tetragonal CoPtFe3Mn3 (space group P4mm, No. 99) | r²SCAN | calculated band gap 0.0 eV
monoclinic Al8Ir2Ge (space group C2/m, No. 12) | PBEsol | calculated band gap 0.0 eV